Computed values

compound	space group	case	method	result
Ge4C	R-3m	(11-20) surface, 5.6 Å film	DFT-r2SCAN	mean nearest-neighbour distance 2.148 angstrom; distance between the top and bottom atomic planes of the slab 4.878 angstrom; shortest interatomic distance 1.534 angstrom
Ir	-	(0001)-cut slab, ca. 13 Å thick, outermost iridium exchanged for platinum	DFT-PBEsol	mean nearest-neighbour distance 2.674 angstrom; height difference Δz between the highest and lowest atoms 11.09 angstrom; substituent–host NN distance in the slab 2.763 angstrom
B<sub>2</sub>C<sub>2</sub>Sr	-	(100)-cut slab, thickness ≈ 8 Å, indexed as {110} in the underlying tetragonal cell, Al substituted for the outermost B	DFT-PBEsol	mean nearest-neighbour distance 1.802 angstrom; height difference Δz between the highest and lowest atoms 7.525 angstrom; substituent–host NN distance in the slab 1.862 angstrom
LuO<sub>2</sub>Rb	P6<sub>3</sub>/mmc	(11-20) facet, 8.5 Å thick film	DFT-HSE06	mean nearest-neighbour distance 2.302 angstrom; distance between the top and bottom atomic planes of the slab 8.551 angstrom; shortest interatomic distance 2.080 angstrom